DFT results

Ag2IrCuAl2 in F222 (on the lattice of Ru2IrCuAl2) was studied in DFT-PBEsol, where its mean distance to the closest neighbouring atom equals 2.476 Å and its mean first-shell distance at the Ag site equals 2.582 Å.
CrMo in Fd-3m (on the lattice of VMo) was studied in DFT-r2SCAN, where its mean distance to the closest neighbouring atom equals 2.657 Å and its average Cr-site bond length (8 nearest neighbors) equals 2.657 Å.